Computed values

| Formula | Symmetry | Method | Enthalpy of formation [eV/atom] |
|---|---|---|---|
| CdAsP | Pna2$_{1}$ | DFT (r2SCAN) | -0.15 |